Computed values

PBEsol gives a nanosheet of ordered InSe₀.₅S₀.₅ a cell parameter a of 3.908 Å, a mean NN distance of 2.575 Å, a separation of the outermost nuclei along the surface normal of 5.246 Å, a smallest first-neighbour distance of indium of 2.532 Å and a longest In–neighbour distance in the first coordination sphere of 2.768 Å.

PBE+U gives GdCo12C6 [R-3m] a cell parameter a of 9.299 Å and a c-axis length of 7.262 Å.